Computed values

gas-phase reaction GaCl2(OiPr) → GaHCl2 + Me2CO / transition-state theory on CCSD(T)//PBE0-D3(BJ) (remark: not checked against measurements) / log10 of the high-pressure-limit rate constant in s⁻¹ at 200 °C -1.1 / log10 of the high-pressure-limit rate constant in s⁻¹ at 300 °C 1.3 / log10 of the high-pressure-limit rate constant in s⁻¹ at 400 °C 3.1